{"compound": "first intermediate in the aqueous cleavage of the Si-N bond of Si(OSiH3)2(OH)-NHSiH3 (a cluster model of silicon oxynitride) by F⁻", "system": "3 further explicit waters, etchant at 1 mol/L, associative path; at this point: adduct", "method": "B3LYP-D4/C-PCM", "Si–N(leaving group) distance [Å]": 1.730, "interatomic distance between Si and F in the new bond [Å]": 1.771, "∠(new ligand–central atom–leaving group) [degrees]": 89}
{"compound": "the second intermediate in the aqueous cleavage of the Si-N bond of Si(NH2)3-NH2 (a cluster model of silicon nitride) by OH⁻ with N(CH3)4⁺", "system": "3 further explicit waters, etchant at 1 mol/L, its parts already together, associative path; at this point: adduct", "method": "B3LYP-D4/C-PCM", "Si–N(leaving group) distance [Å]": 2.219, "interatomic distance between Si and O in the new bond [Å]": 1.710, "∠(new ligand–central atom–leaving group) [degrees]": 178}
{"compound": "the second transition state in the aqueous cleavage of the Si-N bond of Si(NH2)3-N(SiH3)2 (a cluster model of silicon nitride) by NH3", "system": "3 further explicit waters, etchant at 1 mol/L, associative path; at this point: Si-N forms", "method": "B3LYP-D4/C-PCM", "Si–N(leaving group) distance [Å]": 1.812, "abs(ν_imag) [cm^-1]": 124, "Si···N distance for the bond being formed [Å]": 2.547, "angle between the forming bond and the leaving-group bond [degrees]": 170}
{"compound": "the second transition state in the aqueous cleavage of the Si-N bond of Si(CH3)(NH2)2-NHSiH3 (a cluster model of SiCN) by H3PO4", "system": "3 further explicit waters, etchant at 1 mol/L, associative path; at this point: 2 H transfers", "method": "B3LYP-D4/C-PCM", "Si–N(leaving group) distance [Å]": 1.731, "abs(ν_imag) [cm^-1]": 728}